Computed values

tetragonal CsKPdH4 (100) (I-4m2, no. 119), 9.1 Å film by AM05 → ionization energy 4.07 eV
orthorhombic Cu3BiS4 (Pmn21, no. 31), Sb replacing Bi, 1 in 4 by PET-MAD-S 1.6 (machine-learned potential) → ΔE_sub -0.15 eV
monoclinic YZr5N6 (C2/m, no. 12), neutral Zr vacancy (site 2 of 3), 36-atom cell, from the pure elements by hybrid DFT (HSE06) (remark: doubtful: it includes the strain energy of another functional's geometry) → formation energy 2.96 eV
hexagonal IrCo (11-20) (P-6m2, no. 187), 5.3 Å film by DFT (r2SCAN) → N(E) within ~0.2 eV of E_F 1.072 states/eV per atom, spin polarization around the Fermi energy -28.80 %, maximum local spin moment 2.195 μ_B